molecular H2 interstitial defect in low-density a-InGaZnO4 (5.24 g/cc), vs. gas-phase H2, Fermi level set to the CB edge / r²SCAN (remark: a learned potential made the glass; not checked against measurements) / standard deviation in the energy of formation of non-dissociated H2 across sites adjoining voids (net charge 0) 0.04 eV
molecular O2 interstitial defect in amorphous InZnO (In/Zn = 1/5), vs. gas-phase O2, Fermi level set to the CB edge / HSE06 (relaxed in HSE06) (remark: a learned potential made the glass; not checked against measurements, and a related check on crystals missed; without dispersion; the sites that gave a value needn't be typical) / SD of E_f over sites next to voids (q = 0) 0.38 eV
an interstitial N2 molecule in amorphous In-Ga-Zn oxide (In:Ga:Zn = 3:2:1), Fermi level at the conduction band minimum, against N2 gas / DD-PBE0 (remark: a learned potential made the glass; not checked against measurements; without dispersion) / SD of E_f over sites next to voids (q = 0) 0.46 eV
molecular N2 trapped interstitially in an amorphous In/Ga/Zn oxide, In:Ga:Zn = 1:3:2, vs. gas-phase N2, Fermi level set to the CB edge / HISS (remark: a learned potential made the glass; not checked against measurements; without dispersion) / SD of E_f over sites next to voids (q = 0) 0.33 eV
molecular H2 trapped interstitially in an amorphous In/Ga/Zn oxide, In:Ga:Zn = 4:1:1, vs. gas-phase H2, Fermi level set to the CB edge / HSE (remark: a learned potential made the glass; not checked against measurements) / standard deviation in the energy of formation of non-dissociated H2 across sites adjoining voids (net charge 0) 0.16 eV
an interstitial H2 molecule in amorphous In-Ga-Zn oxide (In:Ga:Zn = 1:1:2), Fermi level at the conduction band minimum, against H2 gas / HSE (remark: a learned potential made the glass; not checked against measurements) / standard deviation in the energy of formation of non-dissociated H2 across sites adjoining voids (net charge 0) 0.15 eV
molecular H2 trapped interstitially in an amorphous In/Ga/Zn oxide, In:Ga:Zn = 1:4:1, vs. gas-phase H2, Fermi level set to the CB edge / HSE (remark: a learned potential made the glass; not checked against measurements) / standard deviation in the energy of formation of non-dissociated H2 across sites adjoining voids (net charge 0) 0.09 eV
an interstitial O2 molecule in amorphous In-Ga-Zn oxide (In:Ga:Zn = 2:1:1), Fermi level at the conduction band minimum, against O2 gas / HSE (remark: a learned potential made the glass; not checked against measurements, and a related check on crystals missed; without dispersion) / SD of E_f over sites next to voids (q = 0) 0.56 eV / SD of E_f over sites next to voids (q = -1) 0.31 eV / SD of E_f over sites next to voids (q = -2) 0.32 eV
molecular O2 interstitial defect in amorphous InZnO (In/Zn = 5/1), vs. gas-phase O2, Fermi level set to the CB edge / DD-PBE0 (remark: a learned potential made the glass; not checked against measurements, and a related check on crystals missed; without dispersion) / SD of E_f over sites next to voids (q = 0) 0.27 eV / SD of E_f over sites next to voids (q = -1) 0.37 eV / SD of E_f over sites next to voids (q = -2) 0.39 eV
an interstitial H2 molecule in amorphous Ga-Zn oxide (Ga:Zn = 2:1), Fermi level at the conduction band minimum, against H2 gas / DD-PBE0 (remark: a learned potential made the glass; not checked against measurements) / standard deviation in the energy of formation of non-dissociated H2 across sites adjoining voids (net charge 0) 0.09 eV
molecular O2 at an interstitial site in a-Ga2O3, vs. gas-phase O2, Fermi level set to the CB edge / HSE06 (relaxed in HSE06) (remark: a learned potential made the glass; not checked against measurements, and a related check on crystals missed; without dispersion) / SD of E_f over sites next to voids (q = 0) 0.52 eV / SD of E_f over sites next to voids (q = -1) 0.55 eV / SD of E_f over sites next to voids (q = -2) 0.37 eV
molecular O2 interstitial defect in amorphous InZnO (In/Zn = 1/1), vs. gas-phase O2, Fermi level set to the CB edge / HSE06 (relaxed in HSE06) (remark: a learned potential made the glass; not checked against measurements, and a related check on crystals missed; without dispersion) / SD of E_f over sites next to voids (q = 0) 0.62 eV / SD of E_f over sites next to voids (q = -1) 0.28 eV / SD of E_f over sites next to voids (q = -2) 0.20 eV
molecular H2 interstitial defect in amorphous InZnO (In/Zn = 1/2), vs. gas-phase H2, Fermi level set to the CB edge / DD-PBE0 (remark: a learned potential made the glass; not checked against measurements) / standard deviation in the energy of formation of non-dissociated H2 across sites adjoining voids (net charge 0) 0.14 eV
molecular O2 trapped interstitially in an amorphous In/Ga/Zn oxide, In:Ga:Zn = 4:2:3, vs. gas-phase O2, Fermi level set to the CB edge / r²SCAN (remark: a learned potential made the glass; not checked against measurements, and a related check on crystals missed; without dispersion) / SD of E_f over sites next to voids (q = -1) 0.46 eV / SD of E_f over sites next to voids (q = -2) 0.71 eV / SD of E_f over sites next to voids (q = 0) 0.35 eV
molecular H2 interstitial defect in amorphous InGaO (In/Ga = 2/1), vs. gas-phase H2, Fermi level set to the CB edge / DD-PBE0 (remark: a learned potential made the glass; not checked against measurements) / standard deviation in the energy of formation of non-dissociated H2 across sites adjoining voids (net charge 0) 0.12 eV
molecular O2 trapped interstitially in an amorphous In/Ga/Zn oxide, In:Ga:Zn = 1:2:1, vs. gas-phase O2, Fermi level set to the CB edge / HSE (remark: a learned potential made the glass; not checked against measurements, and a related check on crystals missed; without dispersion) / SD of E_f over sites next to voids (q = 0) 0.37 eV / SD of E_f over sites next to voids (q = -1) 0.39 eV / SD of E_f over sites next to voids (q = -2) 0.42 eV